According to r2SCAN+rVV10, the reaction Mo(cht)(CO)3 → C10H7MoO3* + H* (by C-H scission, on the surface's metal atoms; Mo(cht)(CO)3 = tricarbonyl(cycloheptatriene)molybdenum) at a full inhibitor layer of trimethoxy(propyl)silane (bound by Si(nPr)(OMe)3 → SiC5H13O2* + CH3O*; 1.7 per nm²), less one molecule per cell, on bare (100) face of TiN (1.78 nm² cell) (remark: not checked against measurements; from a constrained structure, not a true saddle) has a transition-state energy relative to the separated reactants of -0.12 eV, an activation energy E_a referenced to the adsorbed state of 1.89 eV and a ΔE_TS = E_TS(with inhibitor) − E_TS(without inhibitor), best site on each surface of 0.59 eV.
According to r2SCAN+rVV10, MoCl5 adsorbed on GaN(0001), with OH on three in four of the top Ga atoms and H2O on the rest (1.05 nm² cell) (remark: a lower, reacted state exists; includes a surface proton's move; the polar slab has an unscreened field; the slab has a lower form) has a change in the cell's dipole moment on adsorption (positive if its positive end points outward) of -1.02 e Å, a ZPE correction to the adsorption energy of 0.02 eV and an adsorption entropy from harmonic vibrational frequencies at 250 °C and 1 bar of -227 J/(mol K).
At the rev-vdW-DF2//r2SCAN+rVV10 level, the reaction Ru(chd)(CO)2* + H2 → Ru(chd)(CO)2(H2) (which leaves the surface) on hydroxylated monoclinic ZrO2(-111), with 4.5 bridging OH per nm², carrying the product of Ru(chd)(CO)3 → Ru(chd)(CO)2* + CO (1.33 nm² cell) (remark: not checked against measurements) shows an activation energy E_a referenced to the adsorbed state of 0.74 eV, a transition-state energy relative to the separated reactants of 0.64 eV, a reaction energy before product desorption, relative to the separated reactants of 0.18 eV, a ΔE_rxn (separated reactants → separated products) of 0.73 eV and a desorption energy E_des of the gas-phase product of 0.55 eV.
At the transition-state theory on r2SCAN+rVV10 level, the reaction O-H* + Hf(NMe2)4 → O-Hf(NMe2)3* + HNMe2 (Hf(NMe2)4 = tetrakis(dimethylamido)hafnium) at a full inhibitor layer of (dimethylamino)trimethylsilane (bound by SiMe3(NMe2) + H* → SiC3H9* + C2H7N; 2.5 per nm²), less one molecule per cell, on a-Si2N2O surface with 1.7 NH2 nm⁻², 3.4 OH nm⁻² and 3.4 NH nm⁻² (1.18 nm² cell, gas at 10 Pa) (remark: not checked against measurements; its edge-sharing tetrahedra may be unusually reactive; one patch of a glass that a learned potential made; the slab has a lower form; with estimated vibrations) shows a log10 of the net rate per site in s⁻¹ at 150 °C, ignoring competing reactions of -3.2, a log10 of the net rate per site in s⁻¹ at 250 °C, ignoring competing reactions of -3.9 and a log10 of the net rate per site in s⁻¹ at 350 °C, ignoring competing reactions of -4.3.
At the rev-vdW-DF2//r2SCAN+rVV10 level, bis(ethylcyclopentadienyl)ruthenium adsorbed on a full inhibitor layer of (dimethylamino)trimethylsilane (bound by SiMe3(NMe2) → SiC5H14N* + ½ H2; 1.9 per nm²) on clean (110) facet of Cu (1.08 nm² cell) (remark: not checked against measurements) shows a molecular ΔE_ads (negative for binding) of -0.70 eV.
According to HSE06-D3(BJ)//r2SCAN+rVV10, the reaction Ru(cymene)(chd·H)* + H2 → RuH(cymene)* + chd·H2 on amorphous SiO2 with 4.1 OH per nm², functionalized through O-H* + Ru(cymene)(chd) → O-Ru(cymene)(chd·H)*, chd = cyclohexadiene (1.45 nm² cell) (remark: not checked against measurements; a higher saddle may lie on the way; a lower path may exist; a structure isn't fully relaxed; one patch of a glass that a learned potential made; the precursor's own reaction is doubtful; the slab has a lower form) has an activation energy E_a referenced to the adsorbed state of 1.37 eV and a transition-state energy relative to the separated reactants of 1.22 eV.
According to transition-state theory on optB88-vdW//r2SCAN+rVV10, the reaction Y(MeCp)3 → C18H20Y* + H* (by C-H scission; Y(MeCp)3 = tris(methylcyclopentadienyl)yttrium) at a full inhibitor layer of aniline (bound by aniline → C6H6N* + ½ H2; 2.7 per nm²) on clean (110) facet of W (1.48 nm² cell, gas at 10 Pa) (remark: not checked against measurements; assumes that the H is carried off; the inhibitors move aside, over an unknown barrier; with estimated vibrations) has a log10 of the net rate per site in s⁻¹ at 150 °C, ignoring competing reactions of -0.8, a log10 of the net rate per site in s⁻¹ at 250 °C, ignoring competing reactions of -1.2 and a log10 of the net rate per site in s⁻¹ at 350 °C, ignoring competing reactions of -1.4.
At the transition-state theory on r2SCAN+rVV10 level, the reaction [C4H9S]* + MoCl5 → Cl* + [C4H9S]MoCl4 at a full inhibitor layer of butanethiol (bound by BuSH + OH* → C4H9S* + H2O; 5.8 per nm²) on hydroxylated (0001) face of hexagonal La2O3 at an areal OH density of 10.0 nm⁻² (1.20 nm² cell, gas at 10 Pa) (remark: not checked against measurements; a higher saddle may lie on the way; an unconfirmed saddle; other bonds change too; the slab has a lower form; the surface has many forms, and lower ones may exist; with estimated vibrations) shows a log10 of the net rate per site in s⁻¹ at 250 °C, ignoring competing reactions of -24.0, a log10 of the net rate per site in s⁻¹ at 400 °C, ignoring competing reactions of -18.9 and a log10 of the net rate per site in s⁻¹ at 550 °C, ignoring competing reactions of -15.7.
At the transition-state theory on ωB97M-V//r2SCAN+rVV10 level, the reaction N-H* + Hf(NMe2)4 → N-Hf(NMe2)3* + HNMe2 (Hf(NMe2)4 = tetrakis(dimethylamido)hafnium) on aminated m-HfO2(001) with 3.8 bridging NH2/nm² and 3.8 bridging OH/nm² (1.06 nm² cell, gas at 10 Pa) (remark: r2SCAN+rVV10 missed its lab check on sticking probabilities; crowded by its periodic images; the slab has a lower form; with estimated vibrations) shows a log10 of the net rate per site in s⁻¹ at 150 °C, ignoring competing reactions of 4.1, a log10 of the net rate per site in s⁻¹ at 250 °C, ignoring competing reactions of 3.6, a log10 of the net rate per site in s⁻¹ at 350 °C, ignoring competing reactions of 2.2 and a log10 of the net rate per site in s⁻¹ at 450 °C, ignoring competing reactions of 1.1.
According to r2SCAN+rVV10, the reaction Ru(EtCp)2 → C14H17Ru* + H* (by C-H scission; Ru(EtCp)2 = bis(ethylcyclopentadienyl)ruthenium) at a full inhibitor layer of 1-hexene (bound by BuCHCH2 → C6H11* + ½ H2; 4.4 per nm²), less one molecule per cell, on clean (0001) facet of Ru (1.57 nm² cell) (remark: an unconfirmed saddle) has a Bader net atomic charge of the reacting Ru at the saddle point of 0.12 e, a Bader net atomic charge of the reacting C at the saddle point of -0.18 e and a Bader net atomic charge of the reacting H at the saddle point of -0.05 e.
At the rev-vdW-DF2//r2SCAN+rVV10 level, H2 adsorbed on Si(100)-(2×1), with one H on each dimer atom, carrying the product of Mo(PhEt)2 → Mo(PhEt)* + PhEt (with further changes of bonds) (1.18 nm² cell) (remark: not checked against measurements; the precursor's own reaction is doubtful) shows a molecular ΔE_ads (negative for binding) of -0.07 eV.
At the transition-state theory on rev-vdW-DF2//r2SCAN+rVV10 level, the reaction Si-H* + MoF6 → Si-F* + MoHF5 on Si0.5Ge0.5(100)-(2×1), with one H on each dimer atom (1.22 nm² cell, gas at 10 Pa) (remark: this method missed its lab check on sticking probabilities; an electron probably moves on adsorption; one random arrangement of the alloy; the path was followed in a higher electronic state) shows an E_a(from adsorbed state, 250 °C) in the Arrhenius rate law of 0.93 eV and a log10 of the rate constant from the adsorbed state in s⁻¹ at 250 °C of 2.1.
At the r2SCAN+rVV10 level, the reaction MoO2Cl2 → MoOCl2* + O* on (110) face of molybdenum with a half monolayer of atomic oxygen adsorbed in threefold hollow positions (2×1 periodicity) (1.12 nm² cell) shows a Bader net atomic charge of the reacting O at the saddle point of -1.08 e.
According to optB88-vdW//r2SCAN+rVV10, the reaction O-H* + MoCl5 → O-MoCl4* + HCl at a full inhibitor layer of pinacolborane (bound by HBpin + H* → BC6H12O2* + H2; 2.7 per nm²), less one molecule per cell, on amorphous Al2O3 with 7.2 OH/nm² (1.11 nm² cell) (remark: not checked against measurements; one patch of a glass that a learned potential made; the slab has a lower form) has a transition-state energy relative to the separated reactants of -0.27 eV, an activation energy E_a referenced to the adsorbed state of 1.13 eV, a ΔE_TS = E_TS(with inhibitor) − E_TS(without inhibitor), best site on each surface of 0.96 eV, a reaction energy before product desorption, relative to the separated reactants of -1.14 eV and a ΔE_rxn (separated reactants → separated products) of -1.35 eV.
At the transition-state theory on rev-vdW-DF2//r2SCAN+rVV10 level, the reaction Ru(cymene)(chd·H)* + H2 → RuH(cymene)* + chd·H2 on AlN(0001), with NH2 on three in four of the top Al atoms and NH3 on the rest, carrying the product of N-H* + Ru(cymene)(chd) → N-Ru(cymene)(chd·H)* (1.00 nm² cell, gas at 10 Pa) (remark: not checked against measurements; a higher saddle may lie on the way; a lower path may exist; the polar slab has an unscreened field; the precursor's own reaction is doubtful; with estimated vibrations) shows a log10 of the net rate per site in s⁻¹ at 150 °C, ignoring competing reactions of -8.8, a log10 of the net rate per site in s⁻¹ at 250 °C, ignoring competing reactions of -6.1, a log10 of the net rate per site in s⁻¹ at 350 °C, ignoring competing reactions of -4.3 and a log10 of the net rate per site in s⁻¹ at 450 °C, ignoring competing reactions of -3.0.
At the transition-state theory on rev-vdW-DF2//r2SCAN+rVV10 level, bis(cyclopentadienyl)ruthenium adsorbed on Cl/NH-terminated β-Si3N4(0001) (6.0 Cl nm⁻², 6.0 NH nm⁻²) (1.50 nm² cell, gas at 10 Pa) (remark: not checked against measurements) shows a base-10 logarithm of the equilibrium fractional coverage of the intact adsorbate at 250 °C, without reactions of -9.3.